DFT results

PBEsol gives ordered Cs<sub>2</sub>Mg<sub>0.5</sub>Cd<sub>0.5</sub>Sn (#12) (C2/m ordering, 33% unlike pairs) an E − E(C2/m order, 100% unlike pairs) of 0.953 meV per atom.
PET-OMat-S (machine-learned potential) gives Rb<sub>4</sub>CuAgP<sub>2</sub> (#12) (C2/m ordering, 33% unlike pairs) an E − E(C2/m order, 100% unlike pairs) of 1.891 meV per atom.